fcc Ir, +3% biaxial strain in the (110) plane; DFT (PBEsol); calculated band gap: 0.00 eV; vs measured: unstrained Ir (fcc, Fm-3m): band gap = 0 eV (a metal, no gap)
Ga3AlSe3S (P3m1); rMGGAC; calculated band gap: 1.69 eV
NiS2 (P6_3mc), -3.6% uniaxial strain along [11-20], other dimensions held; HISS; calculated band gap: 0.00 eV; vs measured: unstrained NiS2 (vaesite, Pa-3): band gap = 0.3 eV (300 K, approximate value)
Sn2BiSbTe5 (P1); DFT-LDA; calculated band gap: 0.00 eV
RuMo4Ni (P3m1); SOGGA; calculated band gap: 0.00 eV
U2Pt2In (P4/mbm); DFT (PBEsol) (remark: not the ground state); calculated band gap: 0.00 eV; vs measured: band gap = 0 eV (U3Si2 type, a metal, no gap)
In4Ga2Te3Se3 (P3m1), -1.2% biaxial strain in the (0001) plane; vdW-DF; calculated band gap: 0.67 eV
MgHg2Zn3S6 (Pmm2), at 2 GPa; hybrid DFT (HSE06); calculated band gap: 2.08 eV
Fe2Ni3Ge (P-3m1); PBEsol+DMFT; calculated band gap: 0.00 eV
LuCoGaO4 (Cm), at 3 GPa; hybrid DFT (HSE06); calculated band gap: 3.05 eV
Rb2AsSiH (P21/m); GW (G₀W₀@r2SCAN); calculated band gap: 1.60 eV
GaSCl (Amm2); HSE12; calculated band gap: 4.26 eV
C2H6Hg2O6S2 (C2/c), at 3 GPa; r2SCAN+D3(BJ); calculated band gap: 3.53 eV
SrFe2Se4 (I4/m), +2.4% biaxial strain in the (001) plane; PBEsol+SOC; calculated band gap: 0.00 eV
C4H15B11Br6Ge (P-1); DD-RSH-CAM; calculated band gap: 6.68 eV
Ti4AlN3 (P6_3/mmc); r2SCAN+rVV10; calculated band gap: 0.00 eV; vs measured: band gap = 0 eV (a metal, no gap)